CdI2-type NiO₂, initial space group C2/m
functional: r2SCAN+rVV10
total-energy difference E − E_P3̄m1: 0.00 meV per atom